Simulation summary

## an O vacancy near the interface of orthorhombic Hf0.5Zr0.5O2(100) on amorphous Al2O3, 4.2 Å into the amorphous Al2O3 from interface 1, at a site bonded to 3 Al, Fermi level at the VBM of orthorhombic Hf0.5Zr0.5O2, against O2 molecules
HISS results
remark: one site in one model; not checked against measurements
defect formation energy E_f for q = +1: 2.70 eV
defect formation energy E_f for q = 0: 7.02 eV

## SiBr adsorbed on Si-terminated Mo5Si3(110)
RPBE//rev-vdW-DF2 results
remark: the same calculation in rev-vdW-DF2 missed its lab check
ΔEf (vs. SiH4(g), HBr(g), H2(g)): -1.02 eV